Simulation summary

RbSbTe2 (R3m)
functional: DFT (PBEsol)
volume: 36.4 Å³ per atom

pyrochlore-type In2Si2O7
functional: MACE-MPA-0 (machine-learned potential)
energy of formation: -2.29 eV per atom

CuPdBa2P2 (Amm2)
functional: HSE06 hybrid DFT
volume: 23.9 Å³ per atom

SiGe (Fmmm), -1.5% biaxial strain in the (001) plane
functional: r2SCAN meta-GGA
lattice constant a: 3.857 Å
lattice constant b: 9.354 Å
lattice constant c: 9.814 Å
density: 3.779 g/cm³
mean distance to the nearest neighbour: 2.369 Å
shortest distance from Si to its first shell of neighbours: 2.329 Å